DFT results

An O atom (bonded to 3 Ga; 3.39 Å from the defect) (the higher in coupling of 2 such) at an O vacancy (charge 0; the missing O was bonded to 3 Ga; nearest metals Ga at 1.7 Å, Ga at 1.9 Å, Ga at 3.1 Å, Ga at 3.2 Å and Ga at 3.7 Å) in Ga₂O₃ (amorphous) was studied in HSE06 on r2SCAN geometries (remark: such values missed their lab check; a learned potential made the glass; includes a lasting rearrangement of the glass), where its quadrupole coupling C_Q of ¹⁷O equals 6.31 MHz.
Within r2SCAN meta-GGA, SiO₂ [P3₁21] (α-quartz phase, strained along the (112̄0) normal, zero transverse strain) is found to have a strain energy (at 1.2% tensile strain) of 0.5 meV/atom, a strain energy (at 3% tensile strain) of 3.1 meV/atom, a strain energy (at 6% tensile strain) of 12.9 meV/atom, a strain energy (at 9% tensile strain) of 31.0 meV/atom, a strain energy (at 12% tensile strain) of 59.1 meV/atom and a strain energy (at 15% tensile strain) of 99.6 meV/atom.
the In + Hg system (two neutral atoms in free space) (most stable electronic state found, E = 0 for the dissociated atoms) was studied in scalar-relativistic LDA (remark: not checked against measurements), where its interaction energy (2.6 Å apart) equals -0.508 eV and its interaction energy (2.8 Å apart) equals -0.592 eV.
Within optB88-vdW//r2SCAN+rVV10, the reaction RuO4 → RuO3* + O* at a full inhibitor layer of pivalic acid (bound by tBuCOOH → C5H9O2* + ½ H2; 3.8 per nm²), less one molecule per cell, on Ru (0001), bare (simulation cell cross-section 1.57 nm²) (remark: not checked against measurements; other bonds change too) is found to have a reaction energy (from the separated reactants to the adsorbed products) of -4.78 eV.
Within LAK ΔSCF on r2SCAN geometries, an O atom (neighbours In at 2.12 Å (which has 5 O), In at 2.17 Å (6 O), In at 2.17 Å (5 O)) in amorphous In-Ga mixed oxide with a molar In-to-Ga ratio of 3:1 (undefected host, quenched structure no. 3) (remark: not checked against measurements; a learned potential made the glass) is found to have a core-level O 1s binding-energy shift (relative to its element's mean in the defect-free film) of -0.04 eV.
CHF₃ on clean Ti(0001) (molecularly adsorbed at 0.84 per nm²) was studied in r2SCAN+rVV10 (remark: this method missed its lab check; the slab's magnetism is unchecked; the slab's magnetism is probably much exaggerated), where its adsorption energy (negative if bound) equals -0.20 eV.
Within r2SCAN+rVV10, AlMe2Cl adsorbed on AlN(10-10), with one NH2 on each top Al and one H on each top N (molecularly adsorbed at 1.08 per nm²) (remark: not checked against measurements) is found to have an adsorption energy (against half a free [AlMe2Cl]2 molecule) of -1.11 eV.
Within HSE06 on r2SCAN geometries, an O atom (neighbours Ga at 1.87 Å (which has 4 O), Ga at 1.90 Å (4 O), In at 2.13 Å (5 O); 2.42 Å from the defect) at an O vacancy (charge +2; the missing O was bonded to 3 In and 1 Ga; nearest metals In at 2.2 Å, Ga at 2.4 Å, In at 2.4 Å, In at 2.6 Å and Ga at 3.4 Å) in amorphous InGaZnO4 (remark: such values missed their lab check; a learned potential made the glass) is found to have a quadrupole coupling C_Q of ¹⁷O of 7.15 MHz and a field-gradient asymmetry η of 0.21.